DFT results

CeCu₂Si₂ [I4/mmm, tetragonal] by r2SCAN+rVV10 -> formation enthalpy -0.61 eV per atom
Heusler Mn2VAl [Fm-3m] by BLYP -> formation enthalpy -0.30 eV per atom
BaCrO4 [Pnma] by MS2 -> formation enthalpy -2.45 eV per atom; vs experiment: formation enthalpy = -1446 kJ/mol (298 K)
A15 V₃Ga [Pm3̄n, cubic] by SCAN -> formation enthalpy -0.27 eV per atom
Sr₂ZnSn₂OS₆ [P4̄2₁m, tetragonal] by optB88-vdW -> formation enthalpy -1.34 eV per atom
Na₃VB₆O₁₃ [P2₁2₁2₁, orthorhombic] by BEEF-vdW (remark: it relaxed far from the starting structure) -> formation enthalpy -2.37 eV per atom
Pd₃Si [Pnma, orthorhombic] by optB86b-vdW -> formation enthalpy -0.59 eV per atom; vs experiment: formation enthalpy = -252.3 kJ/mol
CaC2-type LuC₂ by LAK -> formation enthalpy -0.18 eV per atom; vs experiment: formation enthalpy = -117 kJ/mol (298 K)